DFT results

Q: What does r2SCAN on r2SCAN+rVV10 geometries give for a surface Zn atom (bonded to 4 O; 1.2 Å below the adsorbate-free surface's top heavy atom) beside intact adsorbed pyridine on hydroxylated (0001) slab of wurtzite ZnO (bridging OH: 5.6 nm⁻²) (coverage 0.92 × 10¹⁴ cm⁻²) (remark: the slab has an unscreened polarization field; a bond of the surface opens)?
A: The atoms-in-molecules (AIM) charge on Zn in the ground state is 1.31 e and the Bader charge on core-ionised Zn, counting the hole's positive charge is 1.88 e.